DFT results

According to r²SCAN, Ni2GaAl (P4/mmm) (remark: without LO-TO splitting) has a top zone-centre optical mode of 338 cm-1.

According to SevenNet-0 (machine-learned potential), rhombohedral In2Al3As2Sb3 (R3m) (biaxially strained by -3% in the (0001) plane) has a strain energy per atom of 13.76 meV per atom and a mean in-plane stress (negative in compression) of -2.575 GPa.

According to HSE, orthorhombic Mg2Cd2S3Te (Cmmm) (remark: without LO-TO splitting) has a top zone-centre optical mode of 261 cm-1.

According to GGA-PBEsol, tetragonal MoMnFeAl (P4mm) (under biaxial strain of +3.6% in the (100) plane, other dimensions fixed) has a near-Fermi-level density of states (DOS, window half-width ≈ 0.2 eV) of 0.482 states/eV per atom, an average Fermi velocity of 2.303 10⁵ m/s, a strain energy per atom of 48.48 meV per atom and a mean in-plane stress (negative in compression) of 16.20 GPa.

At the GGA-PBEsol level, rhombohedral Sn5C3 (R3m) shows a lowest optical phonon frequency at Γ (imaginary shown as negative) of 24.67 cm-1.

According to WC, orthorhombic As4Se3O4 (Amm2) has a near-Fermi-level density of states (DOS, window half-width ≈ 0.4 eV) of 0.092 states/eV per atom.

According to GGA-PBEsol, Ag2CdZrTe4 (I-42m) has a Debye characteristic temperature from elastic data of 115.3 K.

According to GW (G0W0 from r2SCAN), rhombohedral Mg2Zn3S4Te (R3m) (biaxially strained by -1.5% in the (0001) plane) has a computed smallest direct gap of 1.590 eV.

According to HSE, orthorhombic Ti3Mo5 (Fmmm) has a lowest optical phonon frequency at Γ (imaginary shown as negative) of 148.4 cm-1.

According to LDA, Ga3BiSeTe5 (Cm) (remark: doubtful: it includes the strain energy of another functional's geometry) has a formation energy per atom of -0.2 eV/atom.

At the optB88-vdW level, beta-WB (Cmcm) (+2.4% uniaxial strain along [010]) shows a lowest optical phonon frequency at Γ (imaginary shown as negative) of 133.8 cm-1.

According to PET-OMat-S (machine-learned potential), Zr2AgAl2 (P4/mbm) has a lowest optical phonon frequency at Γ (imaginary shown as negative) of 73.18 cm-1.

At the N12-SX level, cubic Pd2In (Fd-3m) (fixed Ni2In cell) shows a near-Fermi-level density of states (DOS, window half-width ≈ 0.2 eV) of 0.438 states/eV per atom.

According to HSE, trigonal MgZn5O6 (P-3m1) (+1% uniaxial strain parallel to [0001]) has a computed energy gap of 3.1 eV.

At the revTPSS level, orthorhombic Ag2ZnGa (Cmmm) shows a computed energy gap of 0.0 eV.

At the r²SCAN level, tetragonal K4GaBr5 (I4) shows a lowest optical phonon frequency at Γ (imaginary shown as negative) of 38.80 cm-1, a one-third of the trace of the high-frequency dielectric tensor of 2.865, an isotropically averaged refractive index n(λ → ∞) of 1.693 and a birefringence Δn (ne − no) of 0.013.